DFT results

With r2SCAN+rVV10, we obtain for wurtzite ZnO(0001) sandwiched between short-circuited N-terminated MoN(0001) electrodes (8 cation planes thick, NiAs-type MoN strained to fit the film, abrupt single-domain model, at the interface that the polarization points away from) (remark: not checked against measurements; an electrode reconstructed) an areal density of contacts between oxygen in the film and nitrogen in the electrode of 3.7 per nm², a d_min(O_film–N_electrode) of 1.38 Å, an average contact length d_avg from oxygen in the film to nitrogen in the electrode of 1.38 Å, an areal density of contacts between zinc in the film and nitrogen in the electrode of 3.7 per nm², a d_min(Zn_film–N_electrode) of 2.26 Å and an average contact length d_avg from zinc in the film to nitrogen in the electrode of 2.26 Å.